LDA on rescaled PBEsol geometries run on cubic copper [Fm-3m], cobalt impurity atom on the (100) facet, stepped (9 -1 1) surface without reconstruction, 11.4 Å terraces, steps parallel to [011], one first-layer Cu at the terrace center replaced by Co for every 7.6 Å of step finished: magnetic moment of Co = 1.4 μB
r²SCAN run on Mo3Al [Pm-3n], Co migration by the vacancy mechanism, on Mo's site, paired with a vacancy of Mo finished: magnetic moment of Co (at the transition state) = 0.96 μB, relaxation volume (at the transition state) = -4.3 Å³, shortest Co-Mo distance (at the transition state) = 2.33 Å, shortest Co-Al distance (at the transition state) = 2.48 Å